Simulation summary

Li2RuBr6 (space group P-31m) was studied in DFT-LDA (remark: doubtful: it includes the strain energy of another functional's geometry), where its formation energy equals -1.18 eV atom⁻¹.

GeNbPt (space group Pnma, #62) was studied in r²SCAN+SOC (remark: doubtful: it includes the strain energy of another functional's geometry), where its formation energy equals -0.57 eV atom⁻¹.